DFT-PBEsol predicts that zirconium incorporated on the yttrium sublattice (14-fold site) in Y₅Zn₂Bi [I4/mcm, no. 140] (1 in every 20 substituted) has a substitution energy E_sub of 0.68 eV.
vdW-DF2 gives tungsten incorporated on the lead sublattice in galena (lead sulfide) (1 in every 16 substituted) a substitution energy E_sub of 3.53 eV.
SOGGA11 predicts that Br substituting for S (site 1 of 2) in Pb5S2SeTe2 [C2] (1 in 6) (remark: doubtful: it includes the strain energy of another functional's geometry) has a substitution energy E_sub of 0.49 eV.
rMS-RPBEl predicts that rhenium incorporated on the gold sublattice in L12 AuCu₃ [Pm-3m, no. 221] (1 in every 8 substituted) (remark: doubtful: it includes the strain energy of another functional's geometry) has a substitution energy E_sub of 2.16 eV.
DFT-HSE06 gives silver incorporated on the platinum sublattice in filled skutterudite ThPt₄Ge₁₂ (1 in every 8 substituted) a substitution energy E_sub of 2.35 eV.
DFT-PBEsol predicts that tungsten incorporated on the chromium sublattice in VCr₄Al [F-43m, no. 216] (1 in every 16 substituted) has a substitution energy E_sub of 0.79 eV.
DFT-PBEsol predicts that hafnium incorporated on the niobium sublattice in L12 NbRu₃ (1 in every 8 substituted) has a substitution energy E_sub of -0.16 eV.
mBEEF gives silicon incorporated on the arsenic sublattice (site 2 of 5) in InAl₅As₅Sb [Pm, no. 6] (1 in every 20 substituted) (remark: doubtful: it includes the strain energy of another functional's geometry) a substitution energy E_sub of 2.00 eV.
PET-MAD-S 1.6 (machine-learned potential) predicts that sulfur incorporated on the arsenic sublattice in LiRaAgAs₂ [I-4m2, no. 119] (1 in every 10 substituted) has a substitution energy E_sub of -1.37 eV.
DFT-HSE06 predicts that tin incorporated on the indium sublattice (next to 4 As) in In₅As₃S₃ [Pm, no. 6] (1 in every 15 substituted) (remark: doubtful) has a substitution energy E_sub of 1.38 eV.
PET-OMat-S (machine-learned potential) predicts that phosphorus incorporated on the sulfur sublattice in BeZnS₂ [P-4m2, no. 115] (1 in every 16 substituted) has a substitution energy E_sub of 2.10 eV.
DFT-HSE06 gives gallium incorporated on the indium sublattice in Mg₄Ag₃In [P4/mmm, no. 123] (1 in every 4 substituted) a substitution energy E_sub of -0.03 eV.
SevenNet-l3i5 (machine-learned potential) gives gold incorporated on the silver sublattice in PtAgBi₆ [R-3, no. 148] (1 in every 4 substituted) a substitution energy E_sub of -0.40 eV.
SevenNet-0+D3(BJ) (machine-learned potential) predicts that chlorine incorporated on the selenium sublattice (6-fold site) in Bi₈Se₃ [C2/m, no. 12] (1 in every 9 substituted) (remark: doubtful) has a substitution energy E_sub of -0.51 eV.
LAK gives P substituting for Te in Hf6FeTe2 [P31m] (1 in 6) (remark: doubtful: it includes the strain energy of another functional's geometry) a substitution energy E_sub of -1.48 eV.
DFT-PBEsol gives mercury incorporated on the aluminum sublattice in Pt₂PdAl [P4/mbm, no. 127] (1 in every 8 substituted) a substitution energy E_sub of 2.85 eV.